{"formula": "Ti6Ni5Rh", "sg": "C2/m, monoclinic", "xc": "DFT (r2SCAN)", "formation energy from the elements [eV per atom]": -0.43}
{"formula": "YFe", "sg": "Pnma, orthorhombic", "xc": "DFT (r2SCAN)", "formation energy from the elements [eV per atom]": 0.11}
{"formula": "BaNiGe3", "sg": "I4mm", "xc": "DFT (r2SCAN)", "formation energy from the elements [eV per atom]": -0.44}
{"formula": "La6N3S4Cl", "sg": "Pnma", "xc": "DFT (r2SCAN)", "formation energy from the elements [eV per atom]": -2.21}
{"formula": "Li2P3", "sg": "C2/m", "xc": "DFT (r2SCAN)", "formation energy from the elements [eV per atom]": -0.52}
{"formula": "Pb2NiCl6", "sg": "P2_1/c, monoclinic", "xc": "r²SCAN+U+rVV10", "formation energy from the elements [eV per atom]": -1.26}
{"formula": "RbTlBeF4", "sg": "P21/m", "xc": "DFT (r2SCAN)", "formation energy from the elements [eV per atom]": -2.95}
{"formula": "La3Pt4Sb4", "sg": "Immm", "xc": "DFT (r2SCAN)", "formation energy from the elements [eV per atom]": -1.11}
{"formula": "SrRhP", "sg": "P2_13, cubic", "xc": "DFT (r2SCAN)", "formation energy from the elements [eV per atom]": -1.16}
{"formula": "Sr2Cu4InSn3", "sg": "P-4m2, tetragonal", "xc": "DFT (r2SCAN)", "formation energy from the elements [eV per atom]": -0.35}
{"formula": "BaCa2SnI8", "sg": "P2/m, monoclinic", "xc": "r²SCAN+rVV10", "formation energy from the elements [eV per atom]": -1.51}
{"formula": "K3CaPu2O9", "sg": "Cm, monoclinic", "xc": "r²SCAN+U", "formation energy from the elements [eV per atom]": -2.52}
{"formula": "Zr3Ni2PtAl3", "sg": "P-62m, hexagonal", "xc": "DFT (r2SCAN)", "formation energy from the elements [eV per atom]": -0.81}
{"formula": "CaFe3(CO3)4", "sg": "R3, rhombohedral", "xc": "r²SCAN+U", "formation energy from the elements [eV per atom]": -1.82}
{"formula": "Ca2Pd5Bi3", "sg": "Cmc2_1, orthorhombic", "xc": "DFT (r2SCAN)", "formation energy from the elements [eV per atom]": -0.56}
{"formula": "LaCe2Cu4Si4", "sg": "Immm, orthorhombic", "xc": "DFT (r2SCAN)", "formation energy from the elements [eV per atom]": -0.64}